Computed values

PET-OMat-S (machine-learned potential) run on PdPtNi2Sn4 [P4mm] finished: mixing energy relative to PdNiSn2 and PtNiSn2 in the P4mm structure = 1.160 meV atom⁻¹